compound, symmetry, case, theory, remark, result
rock-salt magnesium oxide, -, "Sn substitutional on Mg, neutral, 1e20 defects/cm³", HSE06 (partly with r²SCAN force constants) + T-matrix and Boltzmann transport, the same calculation in r2SCAN missed its lab check, defect contribution to the mean phonon scattering rate at 2 THz 2.4 ns⁻¹; defect contribution to the mean phonon scattering rate at 3 THz 39 ns⁻¹; defect contribution to the mean phonon scattering rate at 4 THz 420 ns⁻¹; defect contribution to the mean phonon scattering rate at 6 THz 170 ns⁻¹; defect contribution to the mean phonon scattering rate at 8 THz 140 ns⁻¹; defect contribution to the mean phonon scattering rate at 12 THz 180 ns⁻¹
OH-terminated α-quartz SiO2(0001) with 9.7 geminal OH groups per nm², -, "ordered monolayer of the silanetriol C6H8O3Si (O-H* + R-Si(OH)3 → O-Si(OH)2R* + H2O, R = phenyl), 3.25 molecules per nm², 2 per cell", optB88-vdW on rev-vdW-DF2 geometries, this kind of calculation missed its lab check; such changes were mostly too negative; the silanes aren't cross-linked, coating-induced vacuum level shift without band bending -1.48 eV
gas-phase reaction VCl3(NEt2) → VCl3 + NEt2, -, -, ωB97M-V//PBE0-D3(BJ), "not checked against measurements; unsure, as CCSD(T) disagrees", "BDE at 298 K 245.6 kJ mol⁻¹; ΔG (298 K, 1 bar) 190 kJ mol⁻¹; ΔG (500 K, 1 bar) 151 kJ mol⁻¹; ΔG (700 K, 1 bar) 114 kJ mol⁻¹"
platinum (Pt), "Fm-3m, #225", "N interstitial, most stable site, N next to 4 Pt, N taken from N2 gas", r²SCAN, "this method missed its lab check on heats of solution; run without spin, though r2SCAN would give the crystal moments", energy of solution ΔE_sol (ZPE not included) 1.97 eV; E_sol (with ZPE) 2.02 eV
bare Ru(0001), -, "reaction Ru(EtCp)(NC4H4) → Ru(EtCp)* + NC4H4* (Ru(EtCp)(NC4H4) = (ethylcyclopentadienyl)(pyrrolyl)ruthenium) at a full inhibitor layer of (dimethylamino)trimethylsilane (bound by SiMe3(NMe2) → SiC5H14N* + ½ H2; 1.9 per nm²), 1.57 nm² cell, gas at 10 Pa", transition-state theory on r²SCAN+rVV10, "not checked against measurements; from a constrained structure, not a true saddle; the inhibitors move aside, over an unknown barrier; the top may be a constrained point on the way into the layer; with estimated vibrations", "log10 of the frequency factor for reaction of the adsorbed molecule in s⁻¹ at 250 °C 12.1; common logarithm of the forward reaction rate coefficient (per second, from the adsorbed state) at 250 °C 9.0"
polar orthorhombic (Pca21) ZrO2 with Y on 12.5% of the cation sites and Mo on 6.25% of the cation sites, -, "stress-free, one quasi-random Zr26Y4Mo2O64 cell", HSE06, not checked against measurements, average high-frequency dielectric constant ε_∞ 4.64
a-InGaZnO (In:Ga:Zn = 1:3:6), -, "Zn atom (bonded to 4 O; 3.86 Å from the defect) at an O vacancy holding two H (charge 0; as two H on metals; the missing O was bonded to 1 Ga and 3 Zn; nearest metals Zn at 2.0 Å, Zn at 2.1 Å, Ga at 2.6 Å, Zn at 2.8 Å and Zn at 3.3 Å)", LAK on r²SCAN geometries, "such values missed their lab check; a learned potential made the glass; the sign means little, as η is near 1", ⁶⁷Zn quadrupole coupling constant (C_Q) -28.8 MHz
monoclinic HfO2, P21/c, "interstitial F, net spin 2 μB at charge +1 and 1 μB at charge 0, in a metastable form at charge 0", DD-r²SCAN, "the same atoms are lower as another defect; from an extrapolated curve; such barriers missed their lab check, and real ones can be far lower", "height of the crossing point above the initial-state minimum in the configuration coordinate diagram, electron capture at q = +1 2.50 eV"